First-principles data

rhombohedral ordered InAs$_{0.6}$Sb$_{0.4}$ (11$\bar{2}$0) (R3m), slab thickness = 6.6 Å | MACE-MPA-0+D3(BJ) (machine-learned potential) | surface energy γ 0.61 J m-2
hexagonal HfN$_2$Ta (11$\bar{2}$0) (P$\bar{6}$m2), slab thickness = 6.1 Å | PET-OMat-S (machine-learned potential) | surface energy γ 2.04 J m-2
Au (110), slab thickness = 5.7 Å | PET-OMAD-S (machine-learned potential) | surface energy γ 1.21 J m-2; vs measured: Au (fcc, Fm-3m): mean surface energy = 1.4 J/m² (solid surface tension)
hexagonal Mg$_2$PtSi (10$\bar{1}$0) (P6$_3$/mmc), slab thickness = 11.0 Å | DFT-LDA | surface energy γ 1.61 J m-2
TiCrC2 (R-3m), (10-10) surface, 4.3 Å film | MACE-MPA-0 (machine-learned potential) | surface energy γ 3.35 J m-2
tetragonal CInNZr (110) (P4/mmm), slab thickness = 7.0 Å | DFT-LDA (remark: doubtful: it includes the strain energy of another functional's geometry) | surface energy γ 1.29 J m-2
tetragonal CuNiTi (110) (I4mm), slab thickness = 4.4 Å | MACE-MPA-0 (machine-learned potential) | surface energy γ 1.59 J m-2
monoclinic GePtRuSi (100) (P2$_1$), slab thickness = 9.6 Å | revPBE (remark: doubtful: it includes the strain energy of another functional's geometry) | surface energy γ 0.75 J m-2
B32 NaTl (001), slab thickness = 7.5 Å | DFT (PBEsol) | surface energy γ 0.44 J m-2
CdTe (110), slab thickness = 11.5 Å | r2SCAN meta-GGA (remark: doubtful: it includes the strain energy of another functional's geometry) | surface energy γ 0.27 J m-2
tetragonal CHf$_3$N$_3$Ti (110) (P4mm), slab thickness = 9.0 Å | r2SCAN+rVV10 (remark: doubtful: it includes the strain energy of another functional's geometry) | surface energy γ 1.93 J m-2
orthorhombic BaGe$_2$Zr (100) (Pmn2$_1$), slab thickness = 7.8 Å | DFT (PBEsol) (remark: doubtful: it includes the strain energy of another functional's geometry) | surface energy γ 0.73 J m-2
α-cristobalite O$_2$Si (100), slab thickness = 5.0 Å | PW91 (remark: doubtful: it includes the strain energy of another functional's geometry) | surface energy γ 0.71 J m-2; vs measured: O2Si (amorphous): mean surface energy = 0.27 J/m² (surface enthalpy)
rhombohedral Ag (0001) (R$\bar{3}$m), slab thickness = 7.0 Å | revPBE (remark: doubtful: it includes the strain energy of another functional's geometry) | surface energy γ 0.62 J m-2; vs measured: Ag (Fm-3m): mean surface energy = 1.14 J/m² (crystal-vapor)
chalcopyrite CuGaS$_2$ (110), slab thickness = 5.6 Å | r2SCAN meta-GGA | surface energy γ 0.54 J m-2
monoclinic PdPtSi (010) (C2/m), slab thickness = 3.9 Å | r2SCAN meta-GGA (remark: doubtful: it includes the strain energy of another functional's geometry) | surface energy γ 1.48 J m-2
orthorhombic ordered Ge$_{0.5}$Sn$_{0.5}$O$_2$ (100) (Cmmm), slab thickness = 13.1 Å | DFT (PBE) | surface energy γ 0.93 J m-2
tetragonal ordered HgSe$_{0.8}$Te$_{0.2}$ (100) (I$\bar{4}$m2), slab thickness = 4.4 Å | SevenNet-0 (machine-learned potential) | surface energy γ 0.05 J m-2
orthorhombic NiSi (010) (Pmmn), slab thickness = 11.4 Å | MACE-MPA-0 (machine-learned potential) (remark: doubtful) | surface energy γ 1.66 J m-2
TaNb2C3 (I4/mmm), (001) surface, 13.4 Å film | MACE-MPA-0 (machine-learned potential) | surface energy γ 1.70 J m-2
trigonal AlAs$_2$In$_2$P (11$\bar{2}$0) (P3m1), slab thickness = 4.2 Å | revPBE (remark: doubtful: it includes the strain energy of another functional's geometry) | surface energy γ 0.36 J m-2
rhombohedral ordered In$_{0.5}$Ga$_{0.5}$Sb$_{0.5}$As$_{0.5}$ (11$\bar{2}$0) (R3m), slab thickness = 4.4 Å | DFT (PBE) | surface energy γ 0.26 J m-2
SrAg2Hg (Cmcm), (001) surface, 15.1 Å film | DFT (PBE) | surface energy γ 0.62 J m-2
orthorhombic Fe$_2$PdPt (110) (Pmmm), slab thickness = 6.5 Å | SevenNet-l3i5 (machine-learned potential) | surface energy γ 1.95 J m-2